Computed values

HSE06 predicts that a defect pair of Pt at a substitutional site and Se at a substitutional site (Pt_{Si}–Se_{Si}) in Si (charge 0, spin 1, about C3v symmetry, nucleus: Si with 4 Si at 2.35 to 2.36 Å, 6.0 Å from the atom with the most spin, mean of 3 alike) (remark: the ground state is unsure; sensitive to the k-mesh) has a N↑ − N↓ in the atom's Voronoi cell of 0.012 electrons, a Ns↑ − Ns↓ in the atom's PAW sphere of 0.001 electrons and a PAW-sphere p spin population of the atom of 0.005 electrons. r2SCAN on HSE06 geometries gives a defect pair of C-site B and Si-site Be (B_{C}–Be_{Si}) in 4H-SiC (4H polytype, charge -2, spin 1/2, on the hexagonal site of Si and the quasi-cubic site of C, about Cs symmetry, nucleus: C with 4 Si at 1.88 to 1.91 Å, 3.08 Å from the atom with the most spin) a N↑ − N↓ in the atom's Voronoi cell of 0.029 electrons. HSE06 gives a defect pair of Hf-site La and Hf-site Ta (La_{Hf}–Ta_{Hf}) in ferroelectric orthorhombic HfO2 (charge +1, spin 1/2, about C1 symmetry, nucleus: Ta with 7 O at 1.93 to 2.24 Å, part of the defect, 5.1 Å from the atom with the most spin) (remark: a lower, rearranged state exists; the electron may be partly the host's own) a N↑ − N↓ in the atom's Voronoi cell of 0.000 electrons. r2SCAN on HSE06 geometries predicts that Te on P's site next to a vacancy of P in zinc-blende GaP [F-43m] (charge +1, spin 1/2, about C1 symmetry, nucleus: P with 4 Ga at 2.35 to 2.43 Å, 5.78 Å from the atom with the most spin) (remark: this charge is never the stable one) has a N↑ − N↓ in the atom's Voronoi cell of 0.028 electrons. HSE06 gives Cu on Hf's site in HfSiO4 [I41/amd] (charge 0, spin 3/2, about Cs symmetry, nucleus: Cu with 6 O at 1.98 to 2.18 Å, part of the defect and with the most spin) (remark: a lower, rearranged state exists; the ground state is unsure) a N↑ − N↓ in the atom's Voronoi cell of 1.083 electrons, a Ns↑ − Ns↓ in the atom's PAW sphere of -0.006 electrons, a PAW-sphere p spin population of the atom of -0.007 electrons and a Nd↑ − Nd↓ in the atom's PAW sphere of 1.099 electrons. HSE06 gives Ti-site vanadium in tetragonal SrTiO3 (charge -1, spin 1, about C1 symmetry, nucleus: Ti with 6 O at 1.85 to 2.04 Å, 3.87 Å from the atom with the most spin) (remark: some of the distortion may be the host's own) a N↑ − N↓ in the atom's Voronoi cell of 0.025 electrons and a Nd↑ − Nd↓ in the atom's PAW sphere of 0.025 electrons. PBEsol on HSE06 geometries gives a defect pair of Al-site Be and Al-site Sc (Be_{Al}–Sc_{Al}) in AlN (charge +1, spin 1, about C1 symmetry, nucleus: Sc with 4 N at 2.02 to 2.14 Å, part of the defect, 3.77 Å from the atom with the most spin) (remark: not a gapped ground state in this method) a N↑ − N↓ in the atom's Voronoi cell of 0.047 electrons. HSE06 gives Fe on Ga's site next to Ge on Ga's site in wurtzite GaN [P63mc] (charge +1, spin 5/2, about Cs symmetry, nucleus: Fe with 4 N at 1.95 to 2.01 Å, part of the defect and with the most spin) a N↑ − N↓ in the atom's Voronoi cell of 4.139 electrons, a Ns↑ − Ns↓ in the atom's PAW sphere of 0.018 electrons, a PAW-sphere p spin population of the atom of 0.091 electrons and a Nd↑ − Nd↓ in the atom's PAW sphere of 3.937 electrons. r2SCAN on HSE06 geometries gives a defect pair of Sn-site Al and Sn-site In (Al_{Sn}–In_{Sn}) in rutile SnO2 (charge -1, spin 1/2, about Cs symmetry, nucleus: Sn with 6 O at 2.02 to 2.11 Å, 3.72 Å from the atom with the most spin) a N↑ − N↓ in the atom's Voronoi cell of -0.001 electrons. HSE06 predicts that a defect pair of O-site F and Si-site Zr (F_{O}–Zr_{Si}) in alpha-quartz SiO2 [P3_221] (charge 0, spin 1/2, about C1 symmetry, nucleus: F with 1 Si at 1.69 Å and 1 Zr at 2.24 Å, part of the defect, 2.24 Å from the atom with the most spin) (remark: this charge is never the stable one) has a N↑ − N↓ in the atom's Voronoi cell of 0.105 electrons, a Ns↑ − Ns↓ in the atom's PAW sphere of 0.005 electrons and a PAW-sphere p spin population of the atom of 0.047 electrons. r2SCAN on HSE06 geometries gives a defect pair of Al at a substitutional site and S at a substitutional site (Al_{C}–S_{C}) in diamond (C) (charge 0, spin 1/2, about Cs symmetry, nucleus: C with 4 C at 1.51 to 1.55 Å, 3.92 Å from the atom with the most spin, mean of 2 alike) a N↑ − N↓ in the atom's Voronoi cell of 0.021 electrons. r2SCAN on HSE06 geometries predicts that a defect pair of La-site Y and a H interstitial (Y_{La}–H_{i}) in hexagonal La2O3 (charge 0, spin 1/2, about Cs symmetry, nucleus: La with 7 O at 2.35 to 2.74 Å, 4.81 Å from the atom with the most spin, mean of 2 alike) (remark: this charge is never the stable one) has a N↑ − N↓ in the atom's Voronoi cell of 0.004 electrons. HSE06 gives a defect pair of B-site C and a B vacancy (C_{B}–V_{B}) in BN [F-43m] (charge +1, spin 3/2, about Cs symmetry, nucleus: B with 4 N at 1.52 to 1.59 Å, 4.08 Å from the atom with the most spin, mean of 2 alike) a N↑ − N↓ in the atom's Voronoi cell of -0.006 electrons, a Ns↑ − Ns↓ in the atom's PAW sphere of -0.004 electrons and a PAW-sphere p spin population of the atom of -0.012 electrons. r2SCAN on HSE06 geometries predicts that Hg at a substitutional site (Hg_{Ge}) in Ge (at the measured lattice, charge -1, spin 1/2, about Cs symmetry, nucleus: Ge with 3 Ge at 2.42 to 2.44 Å and 1 Hg at 2.59 Å, with the most spin) (remark: probably depends on the cell's size; sensitive to the k-mesh) has a N↑ − N↓ in the atom's Voronoi cell of 0.186 electrons. HSE06 gives a defect pair of Ge-site Sn and a Si vacancy (Sn_{Ge}–V_{Si}) in zinc-blende SiGe (an ordered alloy, charge +1, spin 1/2, about Cs symmetry, nucleus: Ge with 3 Si at 2.40 to 2.44 Å, 3.86 Å from the atom with the most spin, mean of 2 alike) (remark: sensitive to the k-mesh) a N↑ − N↓ in the atom's Voronoi cell of 0.080 electrons, a Ns↑ − Ns↓ in the atom's PAW sphere of 0.007 electrons, a PAW-sphere p spin population of the atom of 0.037 electrons and a Nd↑ − Nd↓ in the atom's PAW sphere of 0.001 electrons. HSE06 gives Re on Ti's site in rutile TiO2 [P42/mnm] (charge 0, spin 3/2, about D2h symmetry, nucleus: Re with 6 O at 2.00 Å, part of the defect and with the most spin) a N↑ − N↓ in the atom's Voronoi cell of 2.148 electrons, a Ns↑ − Ns↓ in the atom's PAW sphere of 0.024 electrons, a PAW-sphere p spin population of the atom of 0.019 electrons and a Nd↑ − Nd↓ in the atom's PAW sphere of 2.216 electrons. DD-PBE0 on HSE06 geometries predicts that a defect pair of Si-site B and Si-site B (B_{Si}–B_{Si}) in Si2N2O [Cmc2_1] (charge -1, spin 1/2, about C1 symmetry, nucleus: Si with 1 O at 1.62 Å and 3 N at 1.71 to 1.79 Å, 1.79 Å from the atom with the most spin) has a N↑ − N↓ in the atom's Voronoi cell of 0.005 electrons. PBEsol on HSE06 geometries predicts that a defect pair of Ga-site In and Ga-site Zn (In_{Ga}–Zn_{Ga}) in β-Ga2O3 (charge 0, spin 1/2, on the Ga site with 4 O at a mean 1.84 Å and the Ga site with 6 O at a mean 2.00 Å, about Cs symmetry, nucleus: Ga with 6 O at 1.88 to 2.10 Å, 4.35 Å from the atom with the most spin, mean of 2 alike) has a N↑ − N↓ in the atom's Voronoi cell of 0.001 electrons. HSE06 gives P-site Ga (Ga_{P}) in InP (charge +3, spin 1/2, about Cs symmetry, nucleus: P with 4 In at 2.54 to 2.56 Å, 7.23 Å from the atom with the most spin, mean of 2 alike) (remark: this charge is never the stable one) a N↑ − N↓ in the atom's Voronoi cell of 0.017 electrons, a Ns↑ − Ns↓ in the atom's PAW sphere of 0.001 electrons and a PAW-sphere p spin population of the atom of 0.009 electrons. HSE06 predicts that Y-site Bi (Bi_{Y}) in cubic Y2O3 [Ia-3] (charge -3, spin 1/2, on the Y site with 6 O at a mean 2.28 Å, about C1 symmetry, nucleus: Bi with 2 O at 2.36 to 2.41 Å, part of the defect and with the most spin) (remark: this charge is never the stable one) has a N↑ − N↓ in the atom's Voronoi cell of 0.488 electrons, a Ns↑ − Ns↓ in the atom's PAW sphere of -0.001 electrons, a PAW-sphere p spin population of the atom of 0.319 electrons and a Nd↑ − Nd↓ in the atom's PAW sphere of 0.006 electrons. r2SCAN on HSE06 geometries gives a defect pair of O-site F and a H interstitial (F_{O}–H_{i}) in zircon (ZrSiO4) (charge +1, spin 1/2, about C1 symmetry, nucleus: O with 1 Si at 1.61 Å and 2 Zr at 2.20 to 2.23 Å, 2.2 Å from the atom with the most spin) (remark: this charge is never the stable one) a N↑ − N↓ in the atom's Voronoi cell of 0.038 electrons. DD-PBE0 on HSE06 geometries gives Zn-site Ru (Ru_{Zn}) in ZnO (charge 0, spin 2, about Cs symmetry, nucleus: Ru with 4 O at 2.08 to 2.21 Å, part of the defect and with the most spin) a N↑ − N↓ in the atom's Voronoi cell of 3.256 electrons. HSE06 gives a defect pair of Hf-site W and a Hf vacancy (W_{Hf}–V_{Hf}) in HfZrO4 [Pc] (polar orthorhombic phase, Hf and Zr in alternate (001) planes, charge -3, spin 1/2, about C1 symmetry, nucleus: W with 7 O at 1.82 to 2.32 Å, part of the defect and with the most spin) a N↑ − N↓ in the atom's Voronoi cell of 0.741 electrons, a Ns↑ − Ns↓ in the atom's PAW sphere of 0.040 electrons, a PAW-sphere p spin population of the atom of 0.003 electrons and a Nd↑ − Nd↓ in the atom's PAW sphere of 0.723 electrons. r2SCAN on HSE06 geometries gives a defect pair of Si-site B and Si-site Mg (B_{Si}–Mg_{Si}) in beta-Si3N4 (charge -2, spin 1/2, about Cs symmetry, nucleus: Si with 4 N at 1.72 to 1.74 Å, 3.36 Å from the atom with the most spin, mean of 2 alike) a N↑ − N↓ in the atom's Voronoi cell of 0.000 electrons.